Simulation summary

| compound | space group | functional | result |
|---|---|---|---|
| SrPd4Au2 | No. 139 | HSE06 | theoretical band-gap energy 0.0 eV |
| SrRh2Ga5 | No. 71 | r2SCAN | C44 31.7 GPa; C55 29.4 GPa; C66 44.3 GPa |